DFT results

## SrCd2O3 (space group Cmcm)
r2SCAN results
shear modulus: 24 GPa
Young's modulus: 67 GPa

## Sr3C4Te (space group P-1, No. 2)
a learned potential, on a structure that the potential relaxed and DFT didn't results
volume by a learned potential, on a structure that it relaxed and DFT didn't: 23.36 Å³ per atom
formation energy by a learned potential, on a structure that it relaxed and DFT didn't: -0.615 eV per atom
energy above rivals by a learned potential, on a structure that it relaxed and DFT didn't: 38 meV per atom

## Sr3HfO5 (space group Pnma)
r2SCAN results
density: 6.04 g/cm³
energy above competing phases: 45 meV/atom
cohesive energy: 6.19 eV/atom

## CoMn4Ge (space group P42/mmc, No. 131)
r2SCAN results
largest atomic moment: 3.61 μB
magnetisation: 0.00 T
size of the spin polarisation at Fermi level: 0.00 %
lead of parallel spins over the best other order: -139 meV per magnetic atom